DFT (r2SCAN) run on AuNi/a-ZrO2 interface (remark: a learned potential made the glass; this method failed a lab check: effective work function on HfO₂) finished: effective work function = 4.602 eV